| Formula | Symmetry | System | Method | Remark | Surface energy σ [J/m2] |
|---|---|---|---|---|---|
| Sc2AlN3 | P-3m1 | (10-10) surface, 8.1 Å film | PBEsol | doubtful: it includes the strain energy of another functional's geometry | 3.1 |